At the DFT (PBEsol) level, the (001) surface of orthorhombic PtSi (Pnma) (11.8 Å film) shows an electronic density of states near the Fermi level (within about 0.2 eV) of 0.279 states/eV per atom.
At the DFT (PBE) level, the (100) AgCuNiSn surface (Pmn2₁) (6.7 Å thick layer) (remark: doubtful) shows an electronic density of states near the Fermi level (within about 0.2 eV) of 0.608 states/eV per atom.
According to DFT (PBEsol), PdPtTe₂ (P3̄m1) has an electronic density of states near the Fermi level (within about 0.2 eV) of 0.514 states/eV per atom, a GH of 22.53 GPa, a VRH Young's modulus of 63.77 GPa, an elastic constant C11 of 160.1 GPa, an elastic constant C12 of 121.2 GPa and an elastic constant C13 of 95.27 GPa.
At the DFT (PBE) level, the (100) BaCuSbF surface (P4/nmm) (9.0 Å thick layer) shows an electronic density of states near the Fermi level (within about 0.2 eV) of 0.527 states/eV per atom.